First-principles data

r²SCAN run on intermetallic Ba2MgPt2In3 in Cm, #8 finished: Ba 5d projected DOS at the Fermi level (states/eV per Ba atom) = 0.41, Pt 5d projected DOS at the Fermi level (states/eV per Pt atom) = 0.18, In 5s projected DOS at the Fermi level (states/eV per In atom) = 0.052, In 5p projected DOS at the Fermi level (states/eV per In atom) = 0.53
r2SCAN+U run on strontium calcium iron oxide (SrCaFeO4) in I4mm, #107 finished: Sr 4d projected DOS at the Fermi level (states/eV per Sr atom) = 0.009, Ca 3d projected DOS at the Fermi level (states/eV per Ca atom) = 0.007, Fe 3d projected DOS at the Fermi level (states/eV per Fe atom) = 0.14, O 2p projected DOS at the Fermi level (states/eV per O atom) = 0.10